Simulation summary

Crystal, Symmetry, System, Method, Remark, Result
Ca3AuSn2, #123, -, BEEF-vdW, -, volume 27.9 Å³ per atom
Al5P3As2, Imm2, at 1 GPa, HSE06 hybrid DFT, -, theoretical band gap 2.11 eV
ZnSiN2, #160, -, r2SCAN meta-GGA, -, volume 10.5 Å³ per atom
Sc2Ag3, #139, -, DFT (PBEsol), -, lowest optical phonon at the zone centre (negative if imaginary) 92.62 cm⁻¹; resistivity from phonons at 300 K (along c) 20.74 μΩ cm; electron-phonon coupling constant λ 0.308; electrons' mean free path at 300 K 6.638 nm
Ni5Au, #123, -, EAM (force field), -, shear modulus (Hill average) 54.85 GPa; Young's modulus (Hill average) 146.8 GPa; elastic constant C11 244.9 GPa; elastic constant C12 87.52 GPa; elastic constant C13 131.6 GPa; elastic constant C33 172.2 GPa
Cu2HgPbS4, #121, -, r2SCAN+rVV10, -, density of states within about 0.2 eV of the Fermi level 0.230 states/eV per atom
LaRh2Pd4, I4/mmm, -, r2SCAN meta-GGA, -, resistivity from phonons at 300 K (in the basal plane) 19.17 μΩ cm; resistivity from phonons at 300 K (along c) 12.96 μΩ cm; electron-phonon coupling constant λ 0.376; electrons' mean free path at 300 K 5.950 nm
Au3ZnAl2, #123, -, DFT (PBEsol), without LO-TO splitting, highest zone-center phonon frequency 270 cm⁻¹